{"formula": "Ag6GaSb", "sg": "Pmm2", "case": "-2.25% uniaxial strain along [100]", "xc": "GGA-PBEsol", "density of electronic states g(E) within roughly 0.2 eV on either side of the Fermi level [states/eV per atom]": 0.289, "strain energy per atom [meV/atom]": 2.191, "uniaxial stress (tension positive) [GPa]": -1.756}